| crystal | space group | method | formation energy [eV/atom] |
|---|---|---|---|
| BaGeP2 | C2/c | r2SCAN+rVV10 | -0.76 |